Simulation summary

AsI (space group C2/m) / r2SCAN+rVV10 / enthalpy of formation: -0.09 eV per atom